ordered W0.75Mo0.25Si2 (space group Cmmm, No. 65)
functional: PET-MAD-S 1.6 (machine-learned potential)
volume: 13.3 Å³ per atom

ordered In0.5Ga0.5Se (space group P-6m2, No. 187)
functional: PBE+D3(BJ)
lowest optical phonon at the zone centre (negative if imaginary): 18.16 cm⁻¹

AsP, sheet
functional: PBEsol
lattice constant a: 4.419 Å
lattice constant b: 10.53 Å
mean distance to the nearest neighbour: 2.294 Å
height between the outermost atoms: 2.387 Å
shortest distance from P to its first shell of neighbours: 2.204 Å
longest distance from P to its first shell of neighbours: 2.381 Å

Ba2SrTi3O9 (space group P4/mmm, No. 123)
functional: PBEsol
volume: 12.4 Å³ per atom

CdSiSb2 (space group P4/mmm, No. 123)
functional: PBE
remark: doubtful
mean Fermi velocity: 9.496 10⁵ m/s

Pd3Ni3GeSi2 (space group Pm), -3% uniaxial strain along [100]
functional: LDA
calculated band gap: 0.00 eV

La2AlRuS6 (space group P4/mmm, No. 123)
functional: LDA
formation energy: -1.31 eV per atom

TaSTe (space group P-6m2)
functional: PBE
remark: doubtful: it includes the strain energy of another functional's geometry
formation energy: -0.59 eV per atom

ordered NiGe0.5Si0.5 (space group Pmc2_1, No. 26), on the lattice of Pt2GeSi
functional: PBEsol
calculated band gap: 0.00 eV

Nb2RhGa (space group Pmmm)
functional: PET-OMat-S (machine-learned potential)
remark: without LO-TO splitting
highest zone-center phonon frequency: 247 cm⁻¹

ordered W0.25Mo0.75 (space group R-3m, No. 166)
functional: EAM (force field)
volume: 15.8 Å³ per atom

ordered SnS0.5Se0.5 (space group Pmn2_1, No. 31), at 4 GPa
functional: rVV10
lattice constant a: 4.100 Å
lattice constant b: 11.31 Å
lattice constant c: 4.288 Å
density: 5.821 g/cm³
mean distance to the nearest neighbour: 2.715 Å
shortest distance from Se to its first shell of neighbours: 2.794 Å

HfMoZr2Te8, two-dimensional crystal
functional: PET-OMat-S (machine-learned potential)
formation energy: -0.65 eV per atom

CaYAl8 (space group Cmmm), +2.4% uniaxial strain along [010], other dimensions held
functional: PBE
mean distance to the nearest neighbour: 2.747 Å
shortest distance from Y to its first shell of neighbours: 3.247 Å
longest distance from Y to its first shell of neighbours: 3.613 Å

SrZrSi2 (space group Amm2)
functional: PBEsol
longest distance from Zr to its first shell of neighbours: 2.817 Å

CoNiSb6 (space group C2/m, No. 12), +1% biaxial strain in the (001) plane
functional: PET-OMat-S (machine-learned potential)
energy relative to the unstrained cell: 2.190 meV/atom
mean in-plane stress, positive in tension: 1.437 GPa